W5Si3 in I4/mcm, off-center N on Si's site, the 4a Si site by LAK + defect scattering theory (remark: not checked against measurements; spin-orbit coupling would change it) -> direction-averaged residual resistivity per atomic percent in the dilute limit 53.1 μΩ cm per at.%
AlN:Gd (33.3 cat%), layered hexagonal structure with the layers fixed flat, clamped to the wurtzite phase's (0001) plane at +1% biaxial strain, one quasi-random Al32Gd16N48 cell by r²SCAN+rVV10 -> Q_Bader(Al), mean 2.48 e, Q_Bader(Gd), mean 1.85 e, Q_Bader(N), mean -2.27 e
sinoite (disilicon dinitride oxide), nickel replacing silicon, in its lowest form at each charge by r²SCAN (remark: the spin is unsure; not checked against measurements) -> Ω_rel at q = 0 6.3 Å3
amorphous oxide with a metal composition of In:Ga:Zn = 4:1:1, In atom (neighbours O at 2.07, 2.09, 2.18 and 2.31 Å; H at 1.91 Å; nearest metal In at 3.33 Å; 1.91 Å from the defect) at interstitial H (charge -1; as H on metal; nearest metals In at 1.9 Å, In at 2.0 Å, Ga at 2.8 Å, In at 3.0 Å and In at 3.1 Å) by HSE06 ΔSCF on r²SCAN geometries (remark: not checked against measurements; a learned potential made the glass; usually not the lowest form at this charge; without the cell's charged background, about 0.2 eV higher per unit of positive charge) -> In 3d binding energy relative to the average for indium in the defect-free film -0.24 eV
iridium in Fm-3m, in tension along [111], other stresses relaxed by r²SCAN -> σ_true (tension, ε = 1%) 6.45 GPa, σ_true (tension, ε = 2.5%) 15.2 GPa, σ_true (tension, ε = 5%) 27.5 GPa, σ_true (tension, ε = 7.5%) 37.3 GPa
a Si dangling bond (backed by three C) near the interface of nitrided SiO2 on the polar faces of 4H-SiC, 0.7 Å into the 4H-SiC from interface 1, the Si face, (0001), of 4H-SiC against nitrided SiO2, total charge 0, reaction: Si-H + H2O → Si-OH + H2 by HISS (remark: one path at one site in one model; not checked against measurements) -> energy of the initial state with respect to a lone neutral passivated site and a free H2O molecule 0.44 eV, transition state (TS) energy with the non-interacting neutral passivated defect and H2O gas molecule as the reference 1.88 eV, ΔE of the final state (reference: passivated site alone at q = 0 and free H2O) -0.78 eV
the gas-phase dissociative electron attachment e⁻ + EtPO3H2 → PO(OH)2 + C2H5⁻, parent molecule: ethylphosphonic acid by CCSD(T)//ωB97X-D3(BJ) (remark: not checked against measurements) -> thermochemical onset at 0 K 4.14 eV
TaBr5(a) + H(a) → TaBr4(a) + HBr(a) on TaSi2(10-12) (Si-terminated) by harmonic transition-state theory on rev-vdW-DF2 (remark: this method missed its lab check on barriers; the barrier may be far too high, as the path may not begin at the reactant's lowest pose) -> log10 of the forward rate constant in site⁻¹ s⁻¹ at 200 °C and unit coverages 0.4, log10 of the forward rate constant in site⁻¹ s⁻¹ at 300 °C and unit coverages 2.7, log10 of the forward rate constant in site⁻¹ s⁻¹ at 400 °C and unit coverages 4.3, log10 of the reverse rate coefficient in s⁻¹ per surface site at 300 °C, for unit coverages of the reacting species 7.1
gaseous CH3CH2C(O)CHCHCCH, 10 Pa in 100 Pa of N2 by unimolecular rate theory on CCSD(T)//PBE0-D3(BJ) (remark: the same calculation in ωB97M-V missed its lab check on main-group rates; faster routes may be missing) -> log10 of the upper limit to the total single-step unimolecular decomposition rate in s⁻¹ at 100 °C -25.1, log10 of the upper limit to the total single-step unimolecular decomposition rate in s⁻¹ at 200 °C -15.4, log10 of the upper limit to the total single-step unimolecular decomposition rate in s⁻¹ at 300 °C -9.1, log10 of the upper limit to the total single-step unimolecular decomposition rate in s⁻¹ at 400 °C -4.7, temperature for an upper-limit total one-step unimolecular decomposition rate of 0.01 s⁻¹ 480 °C
the aqueous cleavage of the Si-H bond of Si(OSiH3)(SiH3)(OH)-H (a cluster model of silicon with oxygen) by OH⁻, 3 further explicit waters, etchant at 1 mol/L, associative path by ωB97M-V/SMD//B3LYP-D4 (remark: this method missed its lab check) -> reactant-complex free energy at 25 °C, referenced to the free reactants -15.1 kJ mol⁻¹, ΔG_TS1 vs. isolated reactants (Si–O bond making plus 2 H transfers, T = 25 °C) 29.9 kJ mol⁻¹, free energy of intermediate 1 (adduct) at 25 °C with respect to the separated reactants -3.3 kJ mol⁻¹, G(TS2) − G(separated reactants) for the Si–H bond-breaking step at 25 °C 26.3 kJ mol⁻¹, relative Gibbs energy ΔG of INT2 (bond cleaved, incoming group bound to the central atom, 25 °C, separated reactants as zero) 9.2 kJ mol⁻¹, relative Gibbs energy of the post-reaction complex (25 °C, separated reactants as zero) -104.1 kJ mol⁻¹
Si2H6 on Br/Mo(110) at an Br precoverage of 6.2 atoms/nm², 1.12 nm² cell by RPBE//rev-vdW-DF2 (remark: the same calculation in rev-vdW-DF2 missed its lab check on clean surfaces; an adsorbed state may be short-lived; only a state on top of the layer, and a chemisorbed one may have been missed; it may split as it lands) -> adsorbate binding energy (negative = attractive) 0.23 eV
Ga3 Ni2 in P-3m1, r2SCAN structure by HSE -> Fermi velocity averaged over the Fermi surface 10.3 ×10⁵ m/s